crystal	symmetry	system	method	remark	result
gas-phase dissociative electron attachment e⁻ + GeCl4(PMe3) → GeCl4⁻ + PMe3	-	-	ωB97M-V//ωB97X-D3(BJ)	not checked against measurements	thermodynamic energy threshold E_thr at 0 K -1.57 eV
gas-phase formation of a rearranged O2CH⁺ ion via e⁻ + Zn(O2CH)2 → Zn(O2CH) + O2CH⁺ + 2e⁻	-	-	ωB97M-V//ωB97X-D3(BJ)	not checked against measurements	thermodynamic energy threshold E_thr at 0 K 11.99 eV
elementary step CH2CCCHCHCH* + O* → CH2CCCHCHC* + OH* on Rh(211)	-	-	r²SCAN+rVV10//rev-vdW-DF2	not checked against measurements; the slab's lower magnetic state isn't used	ΔEr (each adsorbed species calculated separately) -0.53 eV
amorphous Al2O3 surface with an F coverage of 7.2 nm⁻²	-	reaction Al* + 3 F* + 3 Sn(acac)2(g) → Al vacancy + Al(acac)3(g) + 3 SnF(acac)(g) at a top Al atom (originally bonded to 2 O and 2 F), surface unit cell of 1.11 nm²	ωB97M-V//r²SCAN+rVV10	r2SCAN+rVV10 missed its lab check on which materials etch; one patch of a glass that a learned potential made; the surface is metastable, as it has a lower form	overall reaction energy per atom removed 1.37 eV
hydroxylated monoclinic HfO2(-111), with 2.3 terminal OH and 2.3 bridging OH per nm²	-	C atom (bonded to 2 H and 2 C; one of 2 alike) of intact adsorbed BuOH, coverage 0.76 per nm²	HSE06 ΔSCF on r²SCAN+rVV10 geometries	its lab check passed, but had no case like this	C 1s XPS binding energy referred to the vacuum level of the surface before adsorption and calibrated to a single measured peak 290.52 eV
MnP-type nickel monosilicide	-	-	HSE06	not checked against measurements	ρ₀λ product along a (constant mean free path approximation) 10.8 ×10⁻¹⁶ Ω m²; b-axis ρ₀λ figure of merit in the constant-mean-free-path approximation 12.7 ×10⁻¹⁶ Ω m²; resistivity–mean free path product for transport along c, constant-λ approximation 14.6 ×10⁻¹⁶ Ω m²; directionally averaged resistivity–mean free path product, constant-λ approximation 12.5 ×10⁻¹⁶ Ω m²
amorphous Ga2O3	-	O atom (of a hydroxyl; neighbours Ga at 1.88 Å (which has 4 O), Ga at 1.99 Å (5 O); H at 0.983 Å; 0.98 Å from the defect) at interstitial H (charge +1; as a hydroxyl; nearest metals Ga at 2.4 Å, Ga at 2.5 Å, Ga at 2.7 Å, Ga at 3.1 Å and Ga at 3.3 Å), 1 eV broadening, energy scale calibrated to ZnO's measured peak	r²SCAN with a full core hole	not checked against measurements; a learned potential made the glass; includes a lasting rearrangement of the glass	cross section at the 1st of 3 maxima in the O K-edge NEXAFS spectrum 1.55 Mb; O K-edge XAS intensity at the top of peak 2 of 3 (as a cross section) 1.02 Mb; σ_peak (O K-edge XAS, peak 3 of 3) 0.85 Mb
Al8Mo3	C2/m, #12	Mo antisite on the Al site (Mo(Al)), Al site, Wyckoff position 4i, nearest neighbor Mo at 2.55 Å, β = 101°	PBEsol + defect scattering theory	not checked against measurements; only the initial slope, as a whole at.% may add far less; may not be converged with the cell's size; may not be converged with the k-points	orientationally averaged specific residual resistivity (dilute limit) 5210 μΩ cm per at.%
dissociation of adsorbed CHOH into adsorbed COH and adsorbed H on the Si-terminated (021) surface of C49-TiSi2 (indexed with a < c < b)	-	-	RPBE//rev-vdW-DF2	not checked against measurements	ΔEr (each adsorbed species calculated separately) -0.13 eV
clean Si(001)-2x1	-	reaction GeH3Cl(g) → GeH3* + Cl* (dissociative adsorption; the two halves go to facing atoms of two dimer rows) at whichever two nearby dimer atoms give the lowest path (bare Si and bare Si), surface cell area 2.36 nm²	r²SCAN+rVV10	a state with two lone dangling bonds may have a lower, spin-polarized form	Ge-Si internuclear distance across the new bond in the optimized product structure 2.39 Å; Cl-Si internuclear distance across the new bond in the optimized product structure 2.08 Å
clean (110) surface of tungsten	-	reaction Hf(NMe2)4 → Hf(NMe2)3* + NMe2* (Hf(NMe2)4 = tetrakis(dimethylamido)hafnium) at a full inhibitor layer of isopropanol (bound by iPrOH → C3H7O* + ½ H2; 4.0 per nm²), less one molecule per cell,, 1.48 nm² surface unit cell	rev-vdW-DF2//r²SCAN+rVV10	not checked against measurements; a product has no bond to the surface, and might desorb; includes a rearrangement of the surface; the inhibitors move aside, over an unknown barrier	adsorbed-product state energy with respect to the isolated reactants -1.00 eV
freestanding Hf0.5Zr0.5O2 membrane with (001) faces and 6 cation layers, derived from the polar oIII polymorph (Pca2_1)	-	polar axis c, Hf and Zr in alternate planes, 1×2 cell, with 2 × (OH⁻ added on the positive face and H⁺ added on the negative face), doped with 1 La for Hf and 1 interstitial H per 53 Å² cell, dopants in the outermost cation layer at the polarization's positive face	r²SCAN on r²SCAN+rVV10 geometries	not checked against measurements	dissolution energy of hexagonal La2O3 together with H2O (displaced host cations form monoclinic HfO2) -1.872 eV per La
the gas-phase dissociative electron attachment e⁻ + InMeF2 → InMeF + F⁻	-	-	CCSD(T)//ωB97X-D3(BJ)	not checked against measurements	thermodynamic energy threshold E_thr at 0 K 1.48 eV
I-covered Al(111) at a coverage of 7.3 I atoms/nm², starting from the clean surface	-	reaction I(g) → I(surface), surface unit cell of 0.83 nm²	RPBE//r²SCAN+rVV10	r2SCAN+rVV10 missed its lab check; a rebuilt layer, which a real surface needn't reach	average reaction energy from zero to this coverage -1.95 eV
MoO(NH3)Cl4 adsorbed on the Mo/N-terminated (001) surface of β-Mo2N	-	-	rev-vdW-DF2	this method missed its lab check	E_form (ref. Mo(s), HCl(g), NH3(g), H2O(g), H2(g)) -6.83 eV
perovskite SrTiO3 with 4 Ca for Sr in 8 formula units	-	one quasi-random cell, (001) film at +3% biaxial strain, space group Pm, pseudocubic axes a ≤ b	PBEsol	not checked against measurements; the perovskite cell's tilts and polarity may come from its cation order; for one orientation of the dopants; the cell is polar, so this may be a frozen ferroelectric's response; omits the quantum motion that keeps real SrTiO3 non-polar; includes local shifts around the defects	ionic contribution to the polarization based on formal charges 42.0 μC/cm2
gas-phase dissociative ionization e⁻ + InEt2 → InEt⁺ + C2H5 + 2 e⁻	-	-	r²SCAN-D4//ωB97X-D3(BJ)	not checked against measurements	thermodynamic energy threshold E_thr at 0 K 7.67 eV
Ta-site Mo in amorphous Ta4N5	-	unweighted average over sites	RPBE on r²SCAN geometries	not checked against measurements; a learned potential made the glass; sites were chosen for an easy hop of the host's atom	binding energy with an adjacent tantalum vacancy, positive when binding is favorable -0.28 eV
pristine cobalt (0001) substrate	-	C atom (in C10H8Co; bonded to 2 C and Co, and to 2 Co of the surface; one of 2 alike) of reacted CoCp2 (split into C10H8Co (on Co) and 2 × H (on Co)), surface concentration Γ = 1.19 nm⁻²	RPBE ΔSCF on r²SCAN+rVV10 geometries	its lab check passed, but had no case like this; other products may be lower	Fermi-referenced C 1s XPS binding energy calibrated to a single measured peak 284.21 eV
two-atom system of uncharged S and Zn in free space	-	lowest state found, E(AB) − E(A) − E(B)	scalar-relativistic PBE0	not checked against measurements	interaction energy ΔE_int at 0.5 Å 931.2 eV; interaction energy ΔE_int at 0.6 Å 520.6 eV; interaction energy ΔE_int at 0.7 Å 288.2 eV; interaction energy ΔE_int at 0.8 Å 166.5 eV; interaction energy ΔE_int at 0.9 Å 101.1 eV; interaction energy ΔE_int at 1 Å 63.70 eV
otherwise H-covered Si(001)-2×1, with one Ga atom in the nearest like top site that isn't bonded to the site	-	reaction B2H6(g) → BH3* + BH3(g) (dissociative adsorption) at the two atoms of one dimer (bare Si and bare Si), no H on Ga, 2.36 nm² cell	HSE06-D3(BJ)//r²SCAN+rVV10	not checked against measurements	reactant adsorption energy (negative if bound) -0.53 eV; overall reaction energy, from separated reactants to separated products -0.12 eV
gas-phase reaction SnH3Et → SnH2Et + H	-	-	PBE0-D3(BJ)	-	R(Sn-H_LG) in the reactant, LG = leaving group 1.713 Å; Σ(Wiberg-Mayer bond orders) to the leaving ligand 0.95; reciprocal of the compliance constant of the bond that breaks 215 N/m; Q_Bader(L), L = leaving ligand, reactant geometry -0.36 e; electronic dissociation energy to unrelaxed fragments 322 kJ mol⁻¹
CH2CCHC(CH2)OH adsorbed on Sc/Si-terminated ScSi(010) (axes c < a < b)	-	-	detailed balance with unit sticking on RPBE//rev-vdW-DF2	the same calculation in rev-vdW-DF2 missed its lab check on binding energies	desorption rate constant at 200 °C, log10(k/s⁻¹) 0.7; desorption rate constant at 300 °C, log10(k/s⁻¹) 3.8; desorption rate constant at 400 °C, log10(k/s⁻¹) 6.0
Ti2AlN	P6_3/mmc, #194	DFT-r2SCAN optimised crystal structure	LAK + Boltzmann transport with a constant relaxation time	the same calculation in r2SCAN missed its lab check on Hall coefficients for a constant mean free path	initial slope dρ_H/dB of the ordinary Hall resistivity for B ∥ a at 295 K (negative if electron-like) -1.91 ×10⁻¹⁰ m³/C; ordinary weak-field Hall coefficient at 295 K with the field along the c axis (negative for electron-like carriers) -2.14 ×10⁻¹⁰ m³/C; direction-averaged ordinary low-field Hall coefficient RH at 295 K (negative for electrons) -1.99 ×10⁻¹⁰ m³/C